- Ru alloyed with S (T = 650 K): r2SCAN free energy of segregation to grain boundaries -1.579 eV, segregation energy at the deepest site -1.992 eV, volume added per dissolved atom 1.286 Å³
- W alloyed with O (T = 700 K): r2SCAN free energy of segregation to grain boundaries -3.082 eV, segregation energy at the deepest site -3.728 eV, volume added per dissolved atom 9.432 Å³
- Zn in hcp Co at 400 K: r2SCAN free energy of segregation to grain boundaries -0.058 eV, segregation energy at the deepest site -0.183 eV, volume added per dissolved atom 2.614 Å³
- Cu alloyed with Ir (T = 750 K): r2SCAN free energy of segregation to grain boundaries -0.123 eV, segregation energy at the deepest site -0.261 eV, volume added per dissolved atom 3.794 Å³
- In solute in hcp Co at 600 K: r2SCAN free energy of segregation to grain boundaries -0.506 eV, segregation energy at the deepest site -0.638 eV, volume added per dissolved atom 9.408 Å³
- Tl in Rh at 500 K: r2SCAN free energy of segregation to grain boundaries -0.795 eV, segregation energy at the deepest site -1.139 eV, volume added per dissolved atom 7.262 Å³
- Ru alloyed with Mo (T = 900 K): r2SCAN free energy of segregation to grain boundaries -0.131 eV, segregation energy at the deepest site -0.124 eV, volume added per dissolved atom 1.902 Å³
- B in Ni at 500 K: r2SCAN free energy of segregation to grain boundaries -1.625 eV, segregation energy at the deepest site -1.828 eV, volume added per dissolved atom 8.057 Å³
- Mo alloyed with Nb (T = 500 K): r2SCAN free energy of segregation to grain boundaries -0.137 eV, segregation energy at the deepest site -0.339 eV, volume added per dissolved atom 2.047 Å³
- Rh alloyed with Ru (T = 550 K): r2SCAN free energy of segregation to grain boundaries -0.090 eV, segregation energy at the deepest site -0.081 eV, volume added per dissolved atom -0.249 Å³
- Cu alloyed with Bi (T = 600 K): r2SCAN free energy of segregation to grain boundaries -1.044 eV, segregation energy at the deepest site -1.522 eV, volume added per dissolved atom 16.299 Å³
- Rh alloyed with B (T = 700 K): r2SCAN free energy of segregation to grain boundaries -1.075 eV, segregation energy at the deepest site -1.169 eV, volume added per dissolved atom 8.782 Å³
- Tl in Ni at 500 K: r2SCAN free energy of segregation to grain boundaries -0.952 eV, segregation energy at the deepest site -1.347 eV, volume added per dissolved atom 10.861 Å³
- Si in W at 900 K: r2SCAN free energy of segregation to grain boundaries -1.421 eV, segregation energy at the deepest site -2.235 eV, volume added per dissolved atom -3.305 Å³
- Au alloyed with Cl (T = 400 K): r2SCAN free energy of segregation to grain boundaries -0.531 eV, segregation energy at the deepest site -0.638 eV, volume added per dissolved atom 5.056 Å³
- Cu alloyed with Tc (T = 500 K): r2SCAN free energy of segregation to grain boundaries -0.299 eV, segregation energy at the deepest site -0.410 eV, volume added per dissolved atom 4.334 Å³
- Mn solute in hcp Co at 850 K: r2SCAN free energy of segregation to grain boundaries -0.444 eV, segregation energy at the deepest site -0.409 eV, volume added per dissolved atom 3.158 Å³
- Co alloyed with Cd (T = 700 K): r2SCAN free energy of segregation to grain boundaries -0.892 eV, segregation energy at the deepest site -1.333 eV, volume added per dissolved atom 8.011 Å³
- Ni alloyed with Na (T = 700 K): r2SCAN free energy of segregation to grain boundaries -0.897 eV, segregation energy at the deepest site -1.015 eV, volume added per dissolved atom 5.850 Å³
- Ag alloyed with P (T = 550 K): r2SCAN free energy of segregation to grain boundaries -0.432 eV, segregation energy at the deepest site -0.754 eV, volume added per dissolved atom -1.356 Å³
- Ru alloyed with Li (T = 700 K): r2SCAN free energy of segregation to grain boundaries -0.569 eV, segregation energy at the deepest site -0.836 eV, volume added per dissolved atom -1.197 Å³
- Ga in Ni at 450 K: r2SCAN free energy of segregation to grain boundaries -0.230 eV, segregation energy at the deepest site -0.244 eV, volume added per dissolved atom 2.240 Å³
- Ta alloyed with Ni (T = 700 K): r2SCAN free energy of segregation to grain boundaries -1.428 eV, segregation energy at the deepest site -1.380 eV, volume added per dissolved atom -7.490 Å³
- Rh in hcp Co at 600 K: r2SCAN free energy of segregation to grain boundaries -0.155 eV, segregation energy at the deepest site -0.246 eV, volume added per dissolved atom 4.287 Å³